{"formula": "KCoO2", "sg": "P4/nmm", "xc": "HSE06", "total magnetic moment per atom [μB/atom]": 0.0}
{"formula": "L21 Cu2ZrAl", "xc": "r²SCAN", "total magnetic moment per atom [μB/atom]": 0.0}
{"formula": "CaBiF7", "sg": "C2/c", "xc": "r²SCAN", "total magnetic moment per atom [μB/atom]": 0.0}
{"formula": "CoTcF6", "sg": "R-3", "xc": "r²SCAN+U", "total magnetic moment per atom [μB/atom]": 0.0}
{"formula": "Nb3Mo3Os2", "sg": "R32", "xc": "r²SCAN", "total magnetic moment per atom [μB/atom]": 0.0}
{"formula": "La2PtSi2", "sg": "Immm", "xc": "r²SCAN", "total magnetic moment per atom [μB/atom]": 0.0}
{"formula": "Ba2ScUO6", "sg": "Fm-3m", "xc": "GGA-PBE", "total magnetic moment per atom [μB/atom]": 0.1}
{"formula": "NaLaS2", "sg": "P-3m1", "xc": "r²SCAN+rVV10", "total magnetic moment per atom [μB/atom]": 0.0}
{"formula": "RbLi3TiO4", "sg": "I4/m", "xc": "r²SCAN", "total magnetic moment per atom [μB/atom]": 0.0}
{"formula": "CsVOF3", "sg": "P4mm", "xc": "r²SCAN+rVV10", "total magnetic moment per atom [μB/atom]": 0.0}
{"formula": "Ag2BaS2", "sg": "P-3m1", "xc": "r²SCAN", "total magnetic moment per atom [μB/atom]": 0.0}
{"formula": "Rb2MnCl6", "sg": "Fm-3m", "xc": "r²SCAN+U", "total magnetic moment per atom [μB/atom]": 0.0}
{"formula": "AgCoO2", "sg": "P63/mmc", "xc": "r²SCAN+U", "total magnetic moment per atom [μB/atom]": 0.0}
{"formula": "Sr3PbNiO6", "sg": "R-3c", "xc": "r²SCAN+U", "total magnetic moment per atom [μB/atom]": 0.0}
{"formula": "(SO2)(SOF2)", "sg": "P-1", "xc": "r²SCAN+D4", "total magnetic moment per atom [μB/atom]": 0.0}
{"formula": "BiNbO4", "sg": "Pnna", "xc": "r²SCAN+rVV10", "total magnetic moment per atom [μB/atom]": 0.0}
{"formula": "Y2ZrC2Cl2", "sg": "R-3m", "xc": "GGA-PBE", "total magnetic moment per atom [μB/atom]": 0.0}
{"formula": "EuPtGaSn", "sg": "Cmc21", "xc": "r²SCAN", "total magnetic moment per atom [μB/atom]": 1.7}
{"formula": "Zr2BeC2", "sg": "R3m", "xc": "r²SCAN", "total magnetic moment per atom [μB/atom]": 0.0}
{"formula": "inverse trirutile Mn2TeO6", "sg": "P42/mnm", "xc": "r²SCAN", "total magnetic moment per atom [μB/atom]": 0.0}
{"formula": "YPdAl2", "sg": "Cmcm", "xc": "r²SCAN", "total magnetic moment per atom [μB/atom]": 0.0}
{"formula": "Pr2CuGaO6", "sg": "P21/c", "xc": "HSE06", "remark": "4f moments left out", "total magnetic moment per atom [μB/atom]": 0.0}
{"formula": "Zr2Ni2AlSb", "sg": "P-4m2", "xc": "GGA-PBE", "total magnetic moment per atom [μB/atom]": 0.0}
{"formula": "Fe11Co3Ir2", "sg": "P4/mmm", "xc": "r²SCAN", "total magnetic moment per atom [μB/atom]": 2.4}
{"formula": "NaCrP2Se6", "sg": "C2", "xc": "r²SCAN+rVV10", "remark": "the magnetic order is undecided", "total magnetic moment per atom [μB/atom]": 0.3}
{"formula": "NaFeCl4", "sg": "P212121", "xc": "r²SCAN+U", "total magnetic moment per atom [μB/atom]": 0.0}
{"formula": "KCa(CO3)F", "sg": "P-6m2", "xc": "HSE06", "total magnetic moment per atom [μB/atom]": 0.0}
{"formula": "SmNiBi", "sg": "F-43m", "xc": "GGA-PBEsol", "remark": "4f moments left out", "total magnetic moment per atom [μB/atom]": 0.0}
{"formula": "Cd(OH)2", "sg": "Pmn21", "xc": "r²SCAN", "total magnetic moment per atom [μB/atom]": 0.0}
{"formula": "EuHBr", "sg": "P4/nmm", "xc": "r²SCAN", "total magnetic moment per atom [μB/atom]": 2.3}
{"formula": "Ba2Fe2O5", "sg": "P-6m2", "xc": "r²SCAN", "total magnetic moment per atom [μB/atom]": 0.0}
{"formula": "YNi2P2", "sg": "I4/mmm", "xc": "r²SCAN", "total magnetic moment per atom [μB/atom]": 0.0}